Simulation summary

Calculations on Fm-3m RbCl(110) on I-42d CuInS2(110) with r2SCAN+rVV10 with HSE06 band edges yield a valence-band edge of RbCl above that of CuInS2 of -3.13 eV and a conduction-band edge of RbCl above that of CuInS2 of 1.98 eV.
Calculations on rhombohedral Sr3P2O8(0001)/rhombohedral AlF3(0001) with r2SCAN+rVV10 with HSE06 band edges yield a valence-band edge of Sr3P2O8 above that of AlF3 of 8.64 eV and a conduction-band edge of Sr3P2O8 above that of AlF3 of 5.43 eV.
Calculations on P-43m Cu3TaSe4(110) on Pnma LaScO3(100) with r2SCAN+rVV10 with HSE06 band edges yield a valence-band edge of Cu3TaSe4 above that of LaScO3 of 1.85 eV and a conduction-band edge of Cu3TaSe4 above that of LaScO3 of -1.59 eV.
With r2SCAN+rVV10 with HSE06 band edges, we obtain for Cmc21 Ge2ON2(110) on P63/mmc WS2(0001) a valence-band edge of Ge2ON2 above that of WS2 of -1.90 eV and a conduction-band edge of Ge2ON2 above that of WS2 of 1.05 eV.
Calculations on InSe(0001) [P63/mmc]/tetragonal AgAlSe2(101) with r2SCAN+rVV10 with HSE06 band edges yield a valence-band edge of InSe above that of AgAlSe2 of 0.135 eV and a conduction-band edge of InSe above that of AgAlSe2 of -1.05 eV.
With r2SCAN+rVV10 with HSE06 band edges, we obtain for orthorhombic SrSnO3(001)/cubic GaAs(110) a valence-band edge of SrSnO3 above that of GaAs of -3.58 eV and a conduction-band edge of SrSnO3 above that of GaAs of -1.31 eV.
With r2SCAN+rVV10 with HSE06 band edges, we obtain for Cmcm NaAlF4(010) on P-3m1 MgI2(0001) a valence-band edge of NaAlF4 above that of MgI2 of -3.20 eV and a conduction-band edge of NaAlF4 above that of MgI2 of 1.96 eV.
Calculations on hexagonal AgCoO2(10-10)/L-Mg2NF(001) with r2SCAN+rVV10 with HSE06 band edges yield a valence-band edge of AgCoO2 above that of Mg2NF of -0.985 eV and a conduction-band edge of AgCoO2 above that of Mg2NF of -1.86 eV.
With r2SCAN+rVV10 with HSE06 band edges, we obtain for Pnma PbBr2(100) on Fd-3m Si(111), fit 2 a valence-band edge of PbBr2 above that of Si of -2.25 eV and a conduction-band edge of PbBr2 above that of Si of 0.148 eV.
With r2SCAN+rVV10 with HSE06 band edges, we obtain for Cmcm CsCuO(110) on Pbcn BiVO4(001) a valence-band edge of CsCuO above that of BiVO4 of 2.93 eV and a conduction-band edge of CsCuO above that of BiVO4 of 1.57 eV.
Calculations on rhombohedral Ga2O3(0001)/hexagonal MoSe2(0001) with r2SCAN+rVV10 with HSE06 band edges yield a valence-band edge of Ga2O3 above that of MoSe2 of -2.18 eV and a conduction-band edge of Ga2O3 above that of MoSe2 of 1.05 eV.
With r2SCAN+rVV10 with HSE06 band edges, we obtain for cubic spinel ZnAl2S4(111)/orthorhombic Cu2ZnSiS4(010) a valence-band edge of ZnAl2S4 above that of Cu2ZnSiS4 of -0.554 eV and a conduction-band edge of ZnAl2S4 above that of Cu2ZnSiS4 of 0.159 eV.
With r2SCAN+rVV10 with HSE06 band edges, we obtain for orthorhombic ZnCl2(010)/tetragonal InGaSb2(001) [zincblende (100)] a valence-band edge of ZnCl2 above that of InGaSb2 of -3.59 eV and a conduction-band edge of ZnCl2 above that of InGaSb2 of 1.86 eV.
With r2SCAN+rVV10 with HSE06 band edges, we obtain for cubic SnTe(100)/tetragonal Cs2HgO2(001) a valence-band edge of SnTe above that of Cs2HgO2 of 0.431 eV and a conduction-band edge of SnTe above that of Cs2HgO2 of -2.72 eV.
Calculations on orthorhombic Na3AgO2(110)/tetragonal CuGaSe2(101) with r2SCAN+rVV10 with HSE06 band edges yield a valence-band edge of Na3AgO2 above that of CuGaSe2 of -0.690 eV and a conduction-band edge of Na3AgO2 above that of CuGaSe2 of 0.241 eV.
With r2SCAN+rVV10 with HSE06 band edges, we obtain for cubic MnS(100)/tetragonal SnO2(100) a valence-band edge of MnS above that of SnO2 of 2.97 eV and a conduction-band edge of MnS above that of SnO2 of 2.94 eV.
Calculations on trigonal GeO2(01-11)/chalcopyrite CuAlTe2(110), fit 2 with r2SCAN+rVV10 with HSE06 band edges yield a valence-band edge of GeO2 above that of CuAlTe2 of -3.91 eV and a conduction-band edge of GeO2 above that of CuAlTe2 of -0.592 eV.
Calculations on hexagonal BeO(10-10)/tetragonal Ba2TiSi2O8(100) with r2SCAN+rVV10 with HSE06 band edges yield a valence-band edge of BeO above that of Ba2TiSi2O8 of 0.596 eV and a conduction-band edge of BeO above that of Ba2TiSi2O8 of 4.33 eV.
Calculations on tetragonal InGaAs2(100) [zincblende (110)]/trigonal Mg3Nb6O11(01-12) with r2SCAN+rVV10 with HSE06 band edges yield a valence-band edge of InGaAs2 above that of Mg3Nb6O11 of -0.0296 eV and a conduction-band edge of InGaAs2 above that of Mg3Nb6O11 of -0.652 eV.
Calculations on Fm-3m CaS(100) on F-43m InP(110) with r2SCAN+rVV10 with HSE06 band edges yield a valence-band edge of CaS above that of InP of -1.30 eV and a conduction-band edge of CaS above that of InP of 0.712 eV.
With r2SCAN+rVV10 with HSE06 band edges, we obtain for cubic FeSi(100)/tetragonal Zr3GeO8(101) a valence-band edge of FeSi above that of Zr3GeO8 of 3.04 eV and a conduction-band edge of FeSi above that of Zr3GeO8 of -1.22 eV.
With r2SCAN+rVV10 with HSE06 band edges, we obtain for cubic ZnGa2O4(111)/trigonal Mg3Nb6O11(0001) a valence-band edge of ZnGa2O4 above that of Mg3Nb6O11 of -2.82 eV and a conduction-band edge of ZnGa2O4 above that of Mg3Nb6O11 of 0.419 eV.
Calculations on cubic CdSe(111)A/rhombohedral GeSb2Te4(0001) with r2SCAN+rVV10 with HSE06 band edges yield a valence-band edge of CdSe above that of GeSb2Te4 of -0.448 eV and a conduction-band edge of CdSe above that of GeSb2Te4 of 0.715 eV.
Calculations on orthorhombic Sb2S3(100)/tetragonal BaO2(001) with r2SCAN+rVV10 with HSE06 band edges yield a valence-band edge of Sb2S3 above that of BaO2 of 0.215 eV and a conduction-band edge of Sb2S3 above that of BaO2 of -1.86 eV.